Calculated properties

Crystal, Space group, Functional, Remark, Enthalpy of formation [eV per atom]
CrW3Si8, C222, LAK, doubtful: it includes the strain energy of another functional's geometry, -0.04
CaYAu₂Ga₄, No. 38, PET-OMat-S (machine-learned potential), -, -0.63